First-principles data

We ran HSE06 hybrid DFT on orthorhombic SrMg2CrN4 [Pmn21, No. 31] and found that its calculated widest gap in the density of states around E_F is 2.800 eV and its calculated energy of the lowest unoccupied state relative to the highest occupied state is 2.800 eV.
We ran DFT (PBEsol) on the (110) surface of tetragonal Au5AgZn4 [P4/mmm, No. 123] (6.4 Å film) and found that its near-Fermi-level density of states (DOS, window half-width ≈ 0.2 eV) is 0.306 states/eV per atom.